Simulation summary

the niobium oxide Nb2O5 in Pbam, orthorhombic was studied in SevenNet-0 (machine-learned potential), where its relative energy E_rel (reference: Cmmm structure) equals 30.18 meV per atom.
Within LAK, intermetallic FeNi2 in I4/mmm, tetragonal (remark: doubtful: it includes the strain energy of another functional's geometry) is found to have a relative energy E_rel (reference: Cmmm structure) of 51.31 meV per atom.